First-principles data

The V_Si-F_i associate in diamond cubic Si (charge 0, spin 1/2, about Cs symmetry, nucleus: Si with 3 Si at 2.35 to 2.48 Å, 3.84 Å from the atom with the most spin, mean of 2 alike) was studied in PBEsol on HSE06 geometries (remark: the isotropic part lacks core polarization), where its A_iso(²⁹Si) equals -39.0 MHz and its axial component b of the ²⁹Si hyperfine tensor (A∥ = a + 2b) equals -1.92 MHz.